Simulation summary

crystal & case & method & remark & result \\
\hline
amorphous indium gallium zinc oxide (In:Ga:Zn = 2:1:3 in atomic ratio) with interstitial oxygen & at a site where it rests at charge 0 as a peroxide ion, with O bonded to Zn at 1.95 Å, Zn at 2.13 Å, In at 2.24 Å, and O bonded to Zn at 2.02 Å, Ga at 2.16 Å, Zn at 2.47 Å, Fermi level at the conduction band minimum, against ½O2 & HISS & a learned potential made the glass; not checked against measurements, and a related check on crystals missed; one site in one model & charged-state formation energy (q = 0) 0.74 eV \\
the Ni adatom on Ni-terminated δ-Ni2Si(100) & ideal cut, lowest-energy termination & r²SCAN + transition-state theory with r²SCAN vibrations & this method missed its lab check on pure metals' adatoms; a lower path may exist & log₁₀(D⊥ / cm² s⁻¹) of the defect at 300 °C, perpendicular to [010] -14.0; log10 of the surface-layer thickness–diffusivity product for mass transport (δD, cm^3 s^-1), 100 °C, across [010], at exact stoichiometry -33.9; log10 of the surface-layer thickness–diffusivity product for mass transport (δD, cm^3 s^-1), 300 °C, across [010], at exact stoichiometry -25.2; log10 of the surface-layer thickness–diffusivity product for mass transport (δD, cm^3 s^-1), 400 °C, across [010], at exact stoichiometry -22.9 \\
ruthenium cluster (6 atoms) on SiO2 (α-cristobalite, (101) surface, 4.9 NH2 per nm²) & lowest heaped or upright form & r²SCAN+rVV10 & may include a change of the surface itself; the surface is metastable, as it has a lower form & minimum Ru–Ru distance within the cluster 2.24 Å; min. distance to a surface nitrogen atom 2.21 Å; net atomic charge summed over the cluster, Bader method -0.15 e; net spin magnetization of the cluster by Hirshfeld partitioning 3.9 Bohr magnetons; adhesion energy relative to the free cluster frozen in its supported geometry (positive = bound) 3.44 eV \\
K at an Ru site in a-Ru50Ta50 & mean over sites & RPBE on r²SCAN geometries & not checked against measurements; a learned potential made the glass; only 2 sites gave a value & substitutional defect formation energy (bulk K and bulk Ru reservoirs) 6.13 eV \\
gaseous GaH2(OiPr) & name: dihydrido(isopropoxo)gallium & PBE0-D3(BJ)//ωB97X-D3(BJ) & not checked against measurements & vertical IE 9.71 eV; adiabatic ionization energy 8.93 eV; electron affinity (adiabatic) 0.32 eV; first VDE of the corresponding monoanion 1.16 eV \\
a-Si3N4 with 4.3 NH2/nm² and 4.3 NH/nm² & aniline adsorbed, 1.16 nm² cell & transition-state theory on HSE06-D3(BJ)//r²SCAN+rVV10 & not checked against measurements; one patch of a glass that a learned potential made; the reference surface relaxed to a lower form; the slab has a lower form & activation energy for molecular desorption from the Arrhenius equation at 250 °C 0.87 eV; common logarithm of k_des in s⁻¹ for the molecularly adsorbed species leaving intact at 150 °C 6.8; common logarithm of k_des in s⁻¹ for the molecularly adsorbed species leaving intact at 250 °C 8.8; common logarithm of k_des in s⁻¹ for the molecularly adsorbed species leaving intact at 350 °C 10.1; common logarithm of k_des in s⁻¹ for the molecularly adsorbed species leaving intact at 450 °C 11.0 \\
Ge-O bond breaking by H3PO4(aq) in SiGe modeled as a GeH2(SiH3)-OH cluster & 3 further explicit waters, etchant at 1 mol/L, associative path & PBE0-D3(BJ)/SMD//B3LYP-D4 & this method missed its lab check & ΔG‡(25 °C, largest rise from reactants or any earlier minimum) 44.8 kJ mol⁻¹; log10 of the per-bond transition state theory rate in s⁻¹ at 25 °C in 1 M etchant 4.9 \\
bare RuAl (110) substrate & Cl atom (bonded to Ru of the surface) of intact adsorbed SnCl4, coverage 1.00 per nm² & r²SCAN+rVV10 & partly dissociated, with a bond stretched by over 18%; at best metastable, as a reacted form is lower & Cl–Ru(surf) bond length 2.38 Å; height relative to the topmost heavy atom of the surface before adsorption 2.5 Å \\
the reaction W(Cp)* + O* → W* + cyclo[CH(O)CHCHCHCH]* on W(110) & - & RPBE//rev-vdW-DF2 & the saddle is only one stage's, and another may be higher; the barrier may be too low, as DFT didn't follow the whole path; DFT didn't follow the whole path & E_act vs. separately adsorbed reactants 3.00 eV \\
AbA-BcB-stacked parallel H-MoTe2 bilayer & sites lettered from the bottom, anions in capitals & HSE06 on r²SCAN+rVV10 geometries & not checked against measurements & valence-band splitting Δv(K) between the two highest bands 59 meV; average electrostatic potential at the top-layer atoms relative to the bottom-layer atoms -49.1 mV \\
amorphous Ta2O5 with 4.7 OH per nm² & reaction Si(nPr)(OMe)3 → Si(nPr)(OMe)2* + OMe* (Si(nPr)(OMe)3 = trimethoxy(propyl)silane), 1.27 nm² cell & optB88-vdW//r²SCAN+rVV10 & r2SCAN+rVV10 missed its lab check on barriers; one patch of a glass that a learned potential made; the slab has a lower form & ETS − EIS, with the adsorbed state as initial state (IS) 0.83 eV; transition-state energy relative to the separated reactants -0.88 eV \\
the reaction Co(tmeda)Cl2* + Al(C2H5)3* → Co(tmeda)Cl* + Al(C2H5)3Cl* on Al/Co-terminated CoAl(110) & tmeda: tetramethylethylenediamine & rev-vdW-DF2 & this method puts whole depositions too far uphill & ΔE_rxn (species adsorbed separately) -0.57 eV \\